First-principles data

ordered Sn0.25Ge0.75 (space group #164) by PET-OMat-S (machine-learned potential) => lowest optical phonon at the zone centre (negative if imaginary) 33.47 cm⁻¹